Task: estimate the r²SCAN ΔSCF on r²SCAN+rVV10 geometries result for a surface Cu atom (bonded to 2 O; 0.7 Å below the surface's top heavy atom; one of 12 alike) of bare, unpassivated (111) Cu₂O (remark: its lab check passed, but had no case like this; another termination may be more stable; the surface is metastable, as it has a lower form; less sure, as electrons probably drifted into a level that the hole pulls down; less sure for a transition metal in a compound).
Answer: Cu 2p3/2 binding energy shift relative to the substrate peak 0.27 eV and final-state relaxation term in BE(Cu 2p3/2) − BE(substrate Cu 2p3/2) 0.01 eV